Calculated properties

Calculations on HgBe3Te4 (P-4m2) with G0W0 from r2SCAN (with r2SCAN's spin-orbit coupling added) yield a computed direct bandgap Eg,dir (G0W0 with SOC) of 2.42 eV and a computed offset of the smallest direct gap above the band gap in G0W0 with SOC of 0.59 eV.

Calculations on ordered Hg0.4Cd0.6Se0.2S0.8(100) (I-4m2) with r2SCAN+rVV10 yield a surface energy of 0.5 J m⁻².

Calculations on SrCu2Al3(10-10) (P6/mmm) with r2SCAN meta-GGA yield a surface energy of 1.1 J m⁻².

Calculations on the (102) surface of Cu4Ga3AlTe8 (P-4) with r2SCAN+rVV10 yield a surface energy of 0.6 J m⁻².

Calculations on Lu2Hf3ZrC3N3 (Pmma) with r2SCAN meta-GGA yield a net spin moment of 0.0 μB per atom.

With HSE06 hybrid DFT, we obtain for Ho3ScS6 (Ia-3) (remark: 4f levels left out) a computed direct band gap of 3.02 eV and a computed Eg^SOC of 2.97 eV.

With r2SCAN meta-GGA, we obtain for Y4Hf6Ga2N5 (C2/m) a cell volume per atom of 17 Å3/atom.

Calculations on RhPd2Al2Bi (P4/nmm) with DFT (PBEsol) yield a rigidity modulus of 50 GPa and a Young's modulus of elasticity of 129 GPa.

Calculations on Rb2TaNbO6 (P4mm) with r2SCAN meta-GGA yield a formation energy of -2.8 eV per atom.

Calculations on Mg2Nb2C (P-3m1) with r2SCAN meta-GGA yield a ΔE vs. competing phases of 60 meV atom⁻¹ and a D(EF) of 0.36 per eV per atom.

With r2SCAN meta-GGA, we obtain for Li2PdPtIn (R3m) a rigidity modulus of 21 GPa and a Young's modulus of elasticity of 58 GPa.

With r2SCAN, without spin-orbit coupling, over all directions, we obtain for Na2MgSiSe4 (C2) an average electron effective mass of 0.28 m₀.

With r2SCAN meta-GGA, we obtain for Ni2Pd5Al8 (R-3m) a bulk modulus K of 156 GPa.

With r2SCAN meta-GGA, we obtain for the (010) surface of Hf3GaSi2 (Cmcm) a vacuum work function of 4.6 eV.

Calculations on Ga4Sb3As (I-42m) with r2SCAN+rVV10 yield a net spin moment of 0.0 μB per atom.

With RPBE, we obtain for GaSn4Bi (P-3m1) (remark: on (01−12)) a zero-charge potential calculated with the RPBE functional of -0.71 V and a RPBE electric double-layer capacitance of 14.9 μF/cm².

With r2SCAN+rVV10, we obtain for Na2PdSe2(110) (Immm) a surface energy of 0.3 J m⁻².

With HSE06 hybrid DFT, we obtain for NbAsO4 (Pnma) a computed direct band gap of 4.03 eV.

Calculations on CuInPb2 (Ccce) with r2SCAN meta-GGA yield a net spin moment of 0.0 μB per atom.

Calculations on W3Se4S2 (Cmcm) with HSE06+D3 yield a computed band gap Eg of 1.1 eV.

With r2SCAN meta-GGA, we obtain for the (01-11) surface of CoNi3Si6P2 (R-3m) (no spin) a surface energy of 1.0 J m⁻².

Calculations on Na4P2Se6 (P21/c) with HSE06 hybrid DFT yield a computed band gap Eg of 2.8 eV.

Calculations on K16N16O16ClF31 (P1) with r2SCANh yield a cell volume per atom of 16 Å3/atom.

Calculations on PtAu7 (Fm-3m) with r2SCAN meta-GGA yield a rigidity modulus of 27 GPa and a Young's modulus of elasticity of 77 GPa.

With r2SCAN meta-GGA, we obtain for ThCr4C4 (I4/m) a theoretical density of 7.81 g/cm3, a ΔE vs. competing phases of -17 meV atom⁻¹, a cohesion energy of 5.74 eV per atom and a D(EF) of 0.37 per eV per atom.

With r2SCAN meta-GGA, we obtain for NaHf2N3 (P63/mmc) a cell volume per atom of 13 Å3/atom.

With r2SCAN+rVV10, we obtain for a neutral tellurium monovacancy in Cs5LaBi4Te10 (Cmcm) a vacancy-induced change in total magnetic moment of 0.00 μ_B.

With DFT (PBEsol), we obtain for Zr3Ta2Zn3C(10-12) (P63/mcm) a vacuum work function of 4.0 eV.

With HSE06 hybrid DFT, we obtain for Mg2Ga2Te2S3 (P-3m1) a computed band gap Eg of 2.0 eV.

With HSE06 hybrid DFT, we obtain for Sr4Zr4O11 (Pm) a computed direct band gap of 0.83 eV and a computed Eg^SOC of 0.73 eV.

Calculations on CuMgZn8S9Cl(010) (Pmc21) with r2SCAN+rVV10 yield an ionization potential (IP) of 4.5 eV.

Calculations on Pt5InSi(112) (P4/mmm) with r2SCAN meta-GGA yield a vacuum work function of 5.1 eV.